monoclinic Zr2Ti3NbN6 (#6), neutral V_{Zr} center (site 2 of 2), relative to the pure elements, supercell of 24 atoms by rev-vdW-DF2 (remark: doubtful: it includes the strain energy of another functional's geometry) -> defect formation energy 3.48 eV